DFT results

Compound  Space group  Case  Theory  Remark  Formation energy per atom [eV per atom]
AuHSe  P-1  -  HSE06+D3(BJ)  doubtful: it includes the strain energy of another functional's geometry  0.24
CuNCO  R-3  -  r2SCAN+D3(BJ)  -  0.28
Ag2IrBr6  Fm-3m  -  r2SCAN meta-GGA  -  -0.29
MgCu5S3Te3  P3m1  -  HSE06 hybrid DFT  doubtful: it includes the strain energy of another functional's geometry  -0.19
Ba2Cu6In  P-3m1  -  r2SCAN+D4+SOC  -  0.11
Ga2AlAs3  Cmc21  Cmc21-type order, 44% pairs of dissimilar atoms  HSE06 hybrid DFT  -  -0.52
CsRbO2  C2/c  -  HSE06 hybrid DFT  -  -0.99
Hg2ZnSb2  P3m1  -  PET-MAD-S 1.6 (machine-learned potential)  -  0.14
Au3In2  R-3m  -  DFT (PBEsol)  -  -0.07
CsBaP  P4/nmm  -  DFT (PBEsol)  -  -0.68
Fr3CuAg2Sb2  C2/m  -  r2SCAN meta-GGA  -  -0.34
CaPb2Te3  Immm  -  DFT (PBEsol)  -  -0.79
PuIn3  P4/mmm  -  r2SCAN meta-GGA  not the ground state  -0.43
Na2LaInSe4  P2/m  -  WC  doubtful: it includes the strain energy of another functional's geometry  -1.28
W2GaC  P63/mmc  -  MS0  -  0.18
Mg3TaO4  Cmmm  -  MACE-MPA-0 (machine-learned potential)  -  -2.33
NbRu4Al3  I4/mmm  -  r2SCAN-L  doubtful: it includes the strain energy of another functional's geometry  -0.68
Cu8Ga  I4/mmm  -  AM05  doubtful: it includes the strain energy of another functional's geometry  -0.06
Sc6PBi5  C2/m  -  PET-MAD-S 1.6 (machine-learned potential)  -  -0.99
Co2Cu4Al  R3m  -  DFT (PBEsol)  -  0.01
Ca5S4Se  C2/m  -  r2SCAN meta-GGA  -  -2.43
SnPtO4  I41md  -  DFT-LDA  doubtful: it includes the strain energy of another functional's geometry  -1.44
SbInO3  Cm  -  r2SCAN meta-GGA  -  -1.60
InGaB4  Immm  -  DFT (PBEsol)  -  0.44